DFT results

a tunnelling model on HSE06 + spin-orbit coupling predicts that S for Si in plane 2 (site 1, with 4 Si as neighbours) at a contact of amorphous Ti0.50Si0.50 on Si, sample 23 has a log10 of the specific contact resistance in Ω cm² of -9.35.